Computed values

V2GdPrO8 in I-4m2 / DFT (r2SCAN) / ab-plane effective electron mass: 1.3 m0 / m_e*[001]: 0.96 m0